Simulation summary

At the RS-DDH level, CsAcTeSe [No. 160] shows a calculated energy gap of 3.2 eV.
At the PBEsol level, LaTlOSe2 [Aem2] (on the lattice of LaInOSe2) shows a calculated energy gap of 0.3 eV.
At the LDA level, pyrite-type MgSe2 shows a calculated energy gap of 1.6 eV.
According to PBEsol, Ca3SiS [No. 74] has a calculated energy gap of 0.6 eV.
According to PBEsol+U, Cd2SSe [Pmc21] has a calculated energy gap of 0.7 eV.
According to r2SCAN+D3(BJ), Rb2AgInCl6 double perovskite [No. 225] has a calculated energy gap of 1.5 eV.
At the HSE06 level, Sr2TiPbO6 [No. 12] shows a calculated energy gap of 3.2 eV.
At the HSE06 level, Y4Co2Pt2BC [I4/mmm] shows a calculated energy gap of 0.0 eV.
According to HSE06, ZnSiN2 [No. 160] has a calculated energy gap of 2.0 eV.
According to HSE06, Sn2Si3C3 [No. 6] (+1% biaxial strain in the (100) plane) has a calculated energy gap of 0.0 eV.
At the HSE06 level, Sr2PdGa3 [No. 25] shows a calculated energy gap of 0.0 eV.
According to r2SCAN-L, ordered Zn0.5Cd0.25Hg0.25S0.75Se0.25 [No. 38] (+2.25% biaxial strain in the (100) plane, other dimensions held) has a calculated energy gap of 0.5 eV.
According to LDA, TaSi4C3Ge2 [Cm] has a calculated energy gap of 0.0 eV.
According to optB88-vdW, RhCu2 [No. 164] has a calculated energy gap of 0.0 eV.
At the HSE06 level, ordered In0.75Al0.25P0.25Sb0.75 [No. 156] shows a calculated energy gap of 0.0 eV.
At the LDA level, CaAg2In [No. 225] shows a calculated energy gap of 0.0 eV.
At the HSE06+D3(BJ) level, PtPdTe3S [No. 156] shows a calculated energy gap of 0.0 eV.
At the RS-DDH level, MgSc2GeN4 [No. 121] shows a calculated energy gap of 4.2 eV.
At the HSE06 level, CaMgIn [P4/nmm] shows a calculated energy gap of 0.0 eV.
At the LDA (VWN) level, Co2FeAl [Fm-3m] (-1% biaxial strain in the (001) plane) shows a calculated energy gap of 0.0 eV.
At the HSE03+SOC level, CsSnFBr2 [P21/m] (at 3 GPa) shows a calculated energy gap of 3.4 eV.
At the SG4 level, CaScPO [No. 51] shows a calculated energy gap of 0.0 eV.
At the HSE06 level, tetragonal scheelite BiVO4 [I41/a] (-3% biaxial strain in the (110) plane) shows a calculated energy gap of 3.1 eV.
According to TASK, Hf2ZrS4Se2 [No. 156] has a calculated energy gap of 1.3 eV.
At the PBEsol level, BaNi2Pb2O7 [I4/mmm] (remark: not the ground state) shows a calculated energy gap of 0.0 eV.
At the HSE06 level, Ga3P2As [No. 119] (-3% biaxial strain in the (001) plane, other dimensions held) shows a calculated energy gap of 1.9 eV.
According to GW (G0W0 from r2SCAN), CdMg2S2Se [R3m] has a calculated energy gap of 3.0 eV.
At the HSEsol level, Ag2InBSe4 [I-4] shows a calculated energy gap of 1.4 eV.
At the HSE06 level, SrCF [C2/m] shows a calculated energy gap of 5.0 eV.
At the revPBE0 level, Si2SeS2 [No. 9] (on the lattice of Ge2SeS2) shows a calculated energy gap of 3.6 eV.
According to HISS, MgMoCu2 [No. 123] has a calculated energy gap of 0.0 eV.
At the LDA level, ordered Mg0.5Zn0.5Te [No. 26] (+2.4% biaxial strain in the (100) plane) shows a calculated energy gap of 1.2 eV.